DFT-PBE run on Si2N2O (space group Cmc2_1), +1% uniaxial deformation along [100] finished: energy relative to the unstrained structure = 0.985 meV per atom, uniaxial normal stress (compression negative) = 2.770 GPa
DFT-PBEsol run on AgAsF4 (space group Cmmm), cell parameters taken from AgSbF4 finished: theoretical energy band gap = 1.2 eV
DFT (r2SCAN) run on NaAgF2 (space group P3m1) finished: CBM effective mass = 0.68 mₑ
DFT-PBE run on PdAuAgBi (space group R-3m), external pressure of 5 GPa finished: mean atomic volume = 19 Å³ per atom
PET-OMat-S (machine-learned potential) run on Sb3O7F (space group Cmmm) finished: mean atomic volume = 12 Å³ per atom
PBE+D3(BJ) run on gray selenium (Se) (remark: without LO-TO splitting) finished: highest optical phonon frequency at Γ = 203 cm-1 [lab value: highest zone-centre phonon 237 cm⁻¹ (trigonal, A1 Raman)]
DFT-PBEsol run on MgS3 (space group P-42_1m) finished: crystallographic density D_x = 2.212 g/cm3, mean nearest-neighbor separation = 2.184 Å, unit-cell parameter a = 6.641 Å, unit cell dimension c = 4.101 Å, mean bond length between the Mg site and its 12 nearest neighbours = 3.363 Å
rev-vdW-DF2 run on W2Se3Te (space group P3m1), 24% unlike-species pairs, P3m1 ordering finished: total energy with respect to the P3m1 configuration with 6% unlike-atom pairs = -0.008 meV per atom